At the r2SCAN level, SrCaPdO3 (space group C2/m) shows an enthalpy of formation of -2.30 eV atom⁻¹.
According to r2SCAN, Ca6GeSi2 (space group Immm) has an average partial charge on calcium by Bader partitioning of 1.24 e, an average partial charge on germanium by Bader partitioning of -2.40 e and an average partial charge on silicon by Bader partitioning of -2.13 e.
According to r2SCAN, Au4AlP10 (space group R3m) has a bulk modulus K of 93 GPa.
According to r2SCAN, SrCa2Ir (space group Cmcm) has a Re(ε) at 633 nm of -1.4 and a dielectric loss factor ε″ at 633 nm wavelength of 15.
At the r2SCAN level, Ca8ZnAl2 (space group C2/m) shows a B of 25.5 GPa.
According to r2SCAN shifted to the HSE06 gap, Sr2CdRhO6 (space group P2_1/c) has a real part of the refractive index for E ∥ b at 589 nm of 2.63, a refractive index at 589 nm for light polarized at 50° to a of 2.77 and a refractive index (589 nm, 15° from c) of 3.03.
At the r2SCAN level, BaAl5 (space group P6/mmm) shows a spectral position of the reflectivity minimum of 740 nm and a R at the reflectance dip of 62 %.
According to r2SCAN, NiCo4VS8 (space group R3m) has an enthalpy of formation of -0.64 eV atom⁻¹.